Simulation summary

With PBE0, we obtain for CdGeO$_3$ (cadmium metagermanate) in #167 a theoretical smallest direct gap of 3.557 eV and a median energy of the optical transitions of 11.76 eV.